According to r²SCAN+rVV10, MgMnO2 in C2/m, #12 has a largest local spin magnetic moment μ_spin of 4.485 μ_B.
At the GGA-PBEsol level, SrZrO3 in Pnma (remark: doubtful) shows a hole effective mass (harmonic mean over directions) of 3.267 m₀.
At the PW91 level, CoCu in Cm shows a calculated bandgap energy of 0.00 eV.
According to GGA-PBEsol, ZrVMo2Si4 in Pmm2 has a mean atomic volume of 15.0 Å3/atom.